the c-BN(110)/GaSb(110) interface was studied in r2SCAN+rVV10, where its work of separation equals 0.30 J/m², its shortest distance across equals 3.12 Å and its interface dipole equals 0.41 eV.
Within r2SCAN+rVV10, the Ga₄GeO₈(20-1)/SrAgP(0001) interface is found to have a work of separation of 1.82 J/m², a shortest distance across of 2.40 Å and an interface dipole of 1.66 eV.
the KCuO₂(010)/BaAl₂O₄(0001) interface was studied in r2SCAN+rVV10, where its work of separation equals 1.58 J/m², its shortest distance across equals 1.89 Å and its interface dipole equals -3.61 eV.
the AlGaAs₂(112) [zincblende (110)]/MoSe₂(0001) interface was studied in r2SCAN+rVV10, where its work of separation equals 0.26 J/m², its shortest distance across equals 3.51 Å and its interface dipole equals -0.03 eV.